PBEsol on rescaled r2SCAN geometries predicts that a free-standing [100] NW (diameter 1.24 nm) of tetragonal tantalum arsenide (TaAs) [#109] (24 atoms per unit cell, composition Ta<sub>12</sub>As<sub>12</sub>) (remark: not checked against measurements; partly reconstructed from the ideal cut) has an energy per atom relative to the bulk crystal at 0 K of 0.745 eV atom⁻¹ and an excess energy normalized by the nominal surface area at 0 K of 2.16 J m-2. DFT (r2SCAN) predicts that a freestanding 0.88-nm-thick (111)-oriented thin film of cubic metallic rhodium (Rh) [#225] (4 ML thick) (remark: not checked against measurements) has an energy per atom relative to the bulk crystal at 0 K of 0.438 eV atom⁻¹ and an excess energy normalized by the nominal surface area at 0 K of 2.24 J m-2. RPBE on rescaled r2SCAN geometries gives a free-standing 0.75 nm diameter [010] nanowire of RhSi [Pnma] (10 atoms per repeat, as Rh5Si5) (remark: not checked against measurements) an energy per atom relative to the bulk crystal at 0 K of 0.886 eV atom⁻¹ and an excess energy normalized by the nominal surface area at 0 K of 1.91 J m-2. DFT (r2SCAN) predicts that a free-standing [111] NW (diameter 0.61 nm) of cubic tungsten (W) [#229] (5 atoms/cell) (remark: not checked against measurements) has an energy per atom relative to the bulk crystal at 0 K of 2.493 eV atom⁻¹ and an excess energy normalized by the nominal surface area at 0 K of 3.80 J m-2. RPBE on rescaled r2SCAN geometries gives a free-standing [10-10] NW (diameter 0.48 nm) of hexagonal osmium (Os) [#194] (6 atoms/cell) (remark: not checked against measurements) an energy per atom relative to the bulk crystal at 0 K of 2.601 eV atom⁻¹ and an excess energy normalized by the nominal surface area at 0 K of 3.47 J m-2. DFT (r2SCAN) predicts that a free-standing [100] NW (diameter 0.87 nm) of cubic PtAl [#198] (20 atoms per unit cell, composition Al<sub>10</sub>Pt<sub>10</sub>) (remark: not checked against measurements) has an energy per atom relative to the bulk crystal at 0 K of 0.785 eV atom⁻¹ and an excess energy normalized by the nominal surface area at 0 K of 1.89 J m-2. RPBE on rescaled r2SCAN geometries gives a freestanding 2.39-nm-thick (0001)-oriented thin film of hexagonal molybdenum phosphide (MoP) [#187] (15-layer slab, Mo-terminated on both sides) (remark: not checked against measurements) an energy ΔE above the bulk crystal at T = 0 K with Mo metal as the reservoir for atoms in excess of stoichiometry of 0.224 eV atom⁻¹ and a nominal-area surface energy γ (0 K, excess atoms at the chemical potential of bulk Mo metal) of 2.93 J m-2. DFT (r2SCAN) gives a freestanding 1.16-nm-thick (100)-oriented thin film of tetragonal tantalum phosphide (TaP) [#109] (7 ML thick) (remark: not checked against measurements; magnetic here, unlike the bulk, perhaps spuriously) an energy per atom relative to the bulk crystal at 0 K of 0.493 eV atom⁻¹ and an excess energy normalized by the nominal surface area at 0 K of 2.92 J m-2. DFT-PBEsol gives a free-standing 1.76 nm thick (100) film of Pt [Fm-3m] (9 atomic layers) (remark: not checked against measurements) an energy per atom relative to the bulk crystal at 0 K of 0.240 eV atom⁻¹ and an excess energy normalized by the nominal surface area at 0 K of 2.26 J m-2. RPBE on rescaled r2SCAN geometries gives a free-standing [110] NW (diameter 1.03 nm) of cubic elemental silver (Ag) [#225] (14 atoms/cell) (remark: not checked against measurements) an energy per atom relative to the bulk crystal at 0 K of 0.282 eV atom⁻¹ and an excess energy normalized by the nominal surface area at 0 K of 0.64 J m-2. RPBE on rescaled r2SCAN geometries predicts that a free-standing [100] NW (diameter 0.8 nm) of tetragonal dimolybdenum nitride (Mo<sub>2</sub>N) [#141] (18 atoms per unit cell, composition Mo<sub>12</sub>N<sub>6</sub>) (remark: not checked against measurements; partly reconstructed from the ideal cut) has an energy per atom relative to the bulk crystal at 0 K of 0.673 eV atom⁻¹ and an excess energy normalized by the nominal surface area at 0 K of 1.78 J m-2. RPBE on rescaled r2SCAN geometries predicts that a freestanding 1.36-nm-thick (110)-oriented thin film of cubic iridium (Ir) [#225] (10 ML thick) (remark: not checked against measurements) has an energy per atom relative to the bulk crystal at 0 K of 0.349 eV atom⁻¹ and an excess energy normalized by the nominal surface area at 0 K of 2.61 J m-2.